First-principles data

AlBN2(11-20) (space group No. 156), film 7.1 angstroms in thickness
functional: DFT (PBEsol)
avg. NN distance rNN: 1.592 angstrom
film thickness (nucleus to nucleus): 5.993 angstrom
shortest nearest-neighbor distance: 1.437 angstrom

orthorhombic barium dihydride(001), film 7.8 angstroms in thickness
functional: HSEsol
calculated E_gap: 3.50 eV

B20 MnSi (space group P213), (001) surface, 11.2 Å film
functional: DFT (PBEsol)
calculated E_gap: 0.00 eV
experiment: bulk MnSi (P213): band gap = 0 eV (a metal, no gap)

GeBiSbTe4 (space group No. 12), ultrathin sheet, layer count 1
functional: optB86b-vdW
conduction band minimum below the vacuum level: 4.28 eV

Pt3S2Se4, ultrathin sheet
functional: AM05
remark: doubtful: the run may have ended in a false, metastable or unconverged electronic or spin state
electron work function: 6.03 eV

SnGeO4 (space group No. 13), neutral O vacancy defect (next to 1 Ge and 2 Sn), 24-atom cell, chemical potentials of the pure elements
functional: DFT (PBEsol)
formation energy E_f: 4.06 eV

AlInGa2O6 (space group No. 146)
functional: PBEsol+D3(BJ)
me*: 0.25 m0

TiPdSi2(010) (space group No. 26), film 9.5 angstroms in thickness
functional: DFT (PBEsol)
density of electronic states g(E) within roughly 0.2 eV on either side of the Fermi level: 0.559 states/eV per atom

ZrGa2-type TiAl2(100), film 9.8 angstroms in thickness
functional: DFT (PBEsol)
electron work function: 4.26 eV

Sn2SiGe3 (space group No. 156)
functional: DFT (PBEsol)
B0: 59 GPa

TaNbCN(11-20) (space group No. 160), film 9.5 angstroms in thickness
functional: r2SCAN meta-GGA
electron work function: 3.77 eV

Pb2SeS (space group No. 123)
functional: PW91
remark: doubtful: it includes the strain energy of another functional's geometry
formation energy referenced to the Fm-3m phases of PbSe and PbS: 12.68 meV per atom

HfTiSi2(010) (space group No. 11), film 7.4 angstroms in thickness
functional: DFT (PBE)
avg. NN distance rNN: 2.502 angstrom
film thickness (nucleus to nucleus): 5.768 angstrom
shortest nearest-neighbor distance: 2.380 angstrom

MgYAg (space group No. 157), substitutional Sr on the Y site, 1 in every 9 substituted
functional: r2SCAN meta-GGA
density of electronic states g(E) within roughly 0.4 eV on either side of the Fermi level: 0.782 states/eV per atom

Sb2ScFeO6 (space group No. 160)
functional: DFT-LDA
remark: not the ground state
orientationally averaged effective hole mass (harmonic average): 1.229 m0
maximum local spin moment: 4.085 Bohr magnetons

MgCd3S2Te2(11-20) (space group No. 160), film 6.5 angstroms in thickness
functional: PET-OMAD-S (machine-learned potential)
γ_surf: 0.31 J m⁻²

Hf4C3N(11-20) (space group No. 166), film 4.9 angstroms in thickness
functional: DFT (PBE)
density of electronic states g(E) within roughly 0.2 eV on either side of the Fermi level: 0.493 states/eV per atom

WMoSSe3 (space group Cm), sheet, 2 layers
functional: r2SCAN+D3(BJ)
conduction band minimum below the vacuum level: 4.14 eV

SiGe (space group No. 44)
functional: DFT (PBEsol)
unit-cell parameter a: 3.938 angstrom
unit cell dimension b: 11.78 angstrom
lattice parameter c: 5.548 angstrom
mass per unit volume: 3.900 g/cm3
avg. NN distance rNN: 2.378 angstrom
minimum interatomic distance excluding H atoms: 2.350 angstrom

In2AlGaS6 (space group No. 1)
functional: PBE+D3(BJ)
me*: 0.27 m0

PdPtSbBi(11-20) (space group No. 156), film 8.4 angstroms in thickness
functional: DFT (PBEsol)
electron work function: 4.38 eV

CuO (space group P63mc), (10-10) surface, 8.0 Å film
functional: DFT (PBEsol)
density of electronic states g(E) within roughly 0.2 eV on either side of the Fermi level: 1.088 states/eV per atom

TaWTe4 (space group No. 187)
functional: optB88-vdW
remark: doubtful: the average over energy may be far from the value at the Fermi level itself, and can even change the other way
density of electronic states g(E) within roughly 0.4 eV on either side of the Fermi level: 0.435 states/eV per atom

W2Mo2SeSTe6 (space group No. 8)
functional: DFT-LDA
remark: doubtful: it includes the strain energy of another functional's geometry
enthalpy of formation: -0.28 eV per atom

Zr3S2Se4 (space group R3), As substituting for S (site 2 of 2), 1 in 8
functional: PBE+D3(BJ)
unit-cell parameter a: 6.397 angstrom
lattice parameter c: 17.81 angstrom
doped-site bond distance d_avg, averaged over the 3 nearest neighbours: 2.651 angstrom
per-atom volume change ΔV/V0: -0.822 %

SnGe3Si8 (space group No. 5)
functional: PET-OMAD-S (machine-learned potential)
B0: 77 GPa

Sr3AlN3(0001) (space group No. 176), film 13.3 angstroms in thickness
functional: PET-OMat-S (machine-learned potential)
γ_surf: 0.48 J m⁻²

Cs2MgCdBr6(10-10) (space group No. 164), film 6.6 angstroms in thickness
functional: DFT-LDA
conduction band minimum below the vacuum level: 2.64 eV

wolframite indium orthotantalate (space group No. 13), neutral In-on-Ta antisite defect, cell size N_atoms = 24
functional: DFT (PBEsol)
mean outward displacement of first-shell atoms from the defect site: 0.135 angstrom
largest displacement magnitude among host-lattice atoms: 0.206 angstrom

GaAlN2(11-20) (space group No. 160), film 6.3 angstroms in thickness
functional: rSCAN
calculated direct band gap: 2.453 eV

hcp nickel(10-10), film 4.2 angstroms in thickness
functional: DFT (PBEsol)
avg. NN distance rNN: 2.384 angstrom
film thickness (nucleus to nucleus): 2.447 angstrom
shortest nearest-neighbor distance: 2.384 angstrom

Sn3GeO8 (space group No. 121)
functional: DFT-LDA
calculated E_gap: 1.15 eV